Calculated properties

At the DFT-HSE06 level, hydrogen in an interstitial position in Ga₄SnO₇ (Pmn2₁) shows an ε(-/+) − Ev of 3.22 eV and an Ec − ε(-/+) of 0.68 eV.